tetragonal KAl₂H₇ in P4/mmm was studied in PBEsol, where its density equals 1.51 g/cm3.
monoclinic Ag₃Au₅S₄ in P2/m was studied in PBEsol, where its formation energy equals -0.04 eV per atom.
Within HSE06, trigonal MgZn₂N₂ in P-3m1 is found to have a theoretical VBM–CBM gap of 1.46 eV.
Cu13Ti5Se16 in Fmm2 was studied in r2SCAN+rVV10 (remark: the magnetic order is undecided), where its total magnetic moment per atom equals 0.03 Bohr magnetons per atom.
Within rev-vdW-DF2, rhombohedral YGe₂SbSe₆ in R3 is found to have an average volume per atom of 27.2 Å³ per atom.
Within r²SCAN, Mg3AlN3 in R3m is found to have a density of 2.85 g/cm3, a formation energy with respect to competing phases of 71 meV per atom and a cohesive energy (E_coh) of 4.35 eV per atom. In the lab, Mg3AlN3 (hexagonal) shows a density of 2.8 g/cm³.
cubic Ni₃CuN in Pm-3m was studied in PBE, where its largest atomic magnetic moment equals 0.22 μB, its spontaneous magnetization equals 0.16 T and its magnitude of the spin polarization at the Fermi level equals 17 %.
cubic potassium cadmium fluoride (KCdF₃) in Im-3 was studied in PBE, where its density equals 4.01 g/cm3, its formation energy with respect to competing phases equals 7 meV per atom and its cohesive energy (E_coh) equals 3.46 eV per atom.
Within r2SCAN+rVV10, BaZrSe3 in Pnma is found to have a density of 5.50 g/cm3, a formation energy with respect to competing phases of 27 meV per atom and a cohesive energy (E_coh) of 5.20 eV per atom.
Within r2SCAN+rVV10, triclinic H₄P₃O₂Cl₇ in P1 is found to have a total magnetic moment per atom of 0.00 Bohr magnetons per atom.
cubic CuV₂Se₄ in Fd-3m was studied in PBE, where its formation energy equals -0.56 eV per atom.
rhombohedral YCuZr₂O₆ in R-3m was studied in the learned potential PET-MAD, at its own relaxed structure and not DFT's, where its MLIP-optimized volume equals 12.88 Å³ per atom, its formation energy (MLIP relaxation, no DFT) equals -3.240 eV per atom and its ML-predicted energy above hull at the ML-relaxed geometry equals 77 meV per atom.
trigonal BiS₉ in P321 (non-spin-polarized) was studied in r²SCAN, where its theoretical VBM–CBM gap equals 1.38 eV.
Within HSE06, orthorhombic NbO₂I in Pnma is found to have a theoretical VBM–CBM gap of 1.67 eV.
TiFe3Co4 in Im-3m was studied in r²SCAN, where its average volume per atom equals 11.8 Å³ per atom.
rhombohedral KSb(BO₃)₂ in R-3c was studied in r²SCAN, where its formation energy equals -2.22 eV per atom.
Within PBE+U linear response, Monte Carlo, rhombohedral CuCrF₆ in R-3 (transition: Curie) is found to have a Curie temperature from linear-response exchange parameters of 395 K.
Within r2SCAN+rVV10, rock-salt manganese telluride is found to have a ferromagnetic stabilization energy relative to the lowest competing magnetic order of -84.7 meV per magnetic atom.
BeAlVO4 in C2/m was studied in PBE, where its bulk modulus B0 equals 195 GPa.
Within r2SCAN+rVV10, rhombohedral AgTaCl₆ in R-3 is found to have a formation energy of -1.41 eV per atom.
monoclinic thallium hafnium bromide (Tl₂HfBr₆) in P2₁/c was studied in HSE06, where its theoretical min. direct gap equals 3.91 eV.
Within r2SCAN+rVV10, gamma-CsPbI3 in Pnma is found to have a density of 5.12 g/cm3, a formation energy with respect to competing phases of 26 meV per atom and a cohesive energy (E_coh) of 2.82 eV per atom.
Within r2SCAN+rVV10, MoIBr3 in P2/m is found to have a density of 4.63 g/cm3, a formation energy with respect to competing phases of 46 meV per atom and a cohesive energy (E_coh) of 2.95 eV per atom.
orthorhombic sodium oxide (Na₂O) in Pnma was studied in r²SCAN, where its total magnetic moment per atom equals 0.00 Bohr magnetons per atom.